Simulation summary

Compound & System & Method & Remark & Result \\
\hline
Ga-Zn-O in the amorphous phase (Ga:Zn at. ratio 1:2) & O atom (bonded to 4 Zn; 3.34 Å from the defect) at interstitial H (charge +1; as a hydroxyl; nearest metals Zn at 2.3 Å, Zn at 2.4 Å, Ga at 2.6 Å, Zn at 2.7 Å and Zn at 3.1 Å) & LAK on r2SCAN geometries & such values missed their lab check; a learned potential made the glass; includes a lasting rearrangement of the glass; the sign means little, as η is near 1 & ¹⁷O QCC (C_Q) -1.58 MHz \\
RuF adsorbate on RuSi(110) in the CsCl structure, terminated by both Ru and Si, carrying 4.1 preadsorbed F per nm² & A = 0.97 nm² & rev-vdW-DF2 & - & nearest surface Si distance from adsorbate Ru 2.30 angstrom; shortest bond from adsorbate Ru to surface Ru 2.39 angstrom; length of the Ru–F bond in the adsorbed state 1.86 angstrom \\
nickel at a coherent Σ3 (111)[11̄0] twin boundary in face-centered cubic aluminum & sitting substitutionally on Al positions, solute excess counted as 1.21 solute atoms per nm² & r2SCAN & the solute's site lies off the boundary plane & shortest Ni-Al contact 2.75 angstrom; grain boundary expansion relative to the clean boundary, measured along the boundary normal -0.02 angstrom \\
bond scission of adsorbed Al(CH₃)₂Cl that gives Al(CH₃)₂* and Cl* on cobalt (0001) & - & harmonic transition-state theory on r2SCAN+rVV10//rev-vdW-DF2 & the same calculation in rev-vdW-DF2 missed its lab check on barriers; it probably has a faster way to split; only an estimate, as no saddle converged; a reactant or product has no intact minimum; further bonds break past the saddle & lg(k_rev/s⁻¹) at 300 °C, site-normalised, unit coverages -1.4 \\